Simulation summary

h-boron nitride, +0.75% (0001) biaxial strain | rev-vdW-DF2 | lattice constant a: 2.529 Å | lattice constant c: 6.556 Å | density: 2.270 g/cm³ | mean distance to the nearest neighbour: 1.460 Å | shortest distance from N to its first shell of neighbours: 1.460 Å | longest distance from N to its first shell of neighbours: 1.460 Å [expt.: unstrained BN (h-BN, P63/mmc): density = 2.28 g/cm³ (298 K); unstrained BN (hexagonal (B12), P63/mmc): a = 2.51, c = 6.7 Å]
strontium hafnium tin oxide Sr2HfSnO6 [C2/m], under 1.5 GPa pressure | PBE | lattice constant a: 9.998 Å | lattice constant b: 5.787 Å | lattice constant c: 5.811 Å | density: 6.896 g/cm³ | mean distance to the nearest neighbour: 2.164 Å | shortest distance from Sn to its first shell of neighbours: 2.079 Å
gallium aluminum nitride Ga5AlN6 [P31m], +1% axial strain in the [11-20] direction | PBE | lattice constant a: 5.548 Å | lattice constant c: 5.203 Å | density: 5.468 g/cm³ | mean distance to the nearest neighbour: 1.943 Å | shortest distance from Al to its first shell of neighbours: 1.907 Å | longest distance from Al to its first shell of neighbours: 1.912 Å
ordered Ga0.25Al0.75As [Cm] | PBEsol | lattice constant a: 13.31 Å | lattice constant b: 4.016 Å | lattice constant c: 6.951 Å | density: 4.087 g/cm³ | mean distance to the nearest neighbour: 2.457 Å | β of the conventional cell: 100.1 °
AlGa2BAs4 [Pm], under 3 GPa pressure | PBE | lattice constant a: 5.505 Å | lattice constant b: 3.826 Å | lattice constant c: 7.718 Å | density: 4.872 g/cm³ | mean distance to the nearest neighbour: 2.273 Å | shortest distance from B to its first shell of neighbours: 2.092 Å
ordered Ge0.25Si0.75 [P3m1] | PBEsol | lattice constant a: 3.871 Å | lattice constant c: 6.393 Å | density: 3.139 g/cm³ | mean distance to the nearest neighbour: 2.371 Å | shortest distance from Si to its first shell of neighbours: 2.365 Å | longest distance from Si to its first shell of neighbours: 2.418 Å
MnTe [P63/mmc], +3.6% biaxial strain in the (0001) plane | PBEsol | lattice constant a: 4.115 Å | lattice constant c: 6.010 Å | density: 6.878 g/cm³ | mean distance to the nearest neighbour: 2.811 Å | shortest distance from Mn to its first shell of neighbours: 2.811 Å | longest distance from Mn to its first shell of neighbours: 3.005 Å [expt.: unstrained MnTe (NiAs type, P63/mmc): a = 4.132, c = 6.712 Å; unstrained MnTe (hexagonal, P63/mmc): density = 6 g/cm³ (298 K)]
SnZnS2 [R3m], +2.4% biaxial strain in the (0001) plane | rev-vdW-DF2 | lattice constant a: 3.926 Å | lattice constant c: 22.90 Å | density: 4.045 g/cm³ | mean distance to the nearest neighbour: 2.467 Å | shortest distance from S to its first shell of neighbours: 2.294 Å | longest distance from S to its first shell of neighbours: 2.640 Å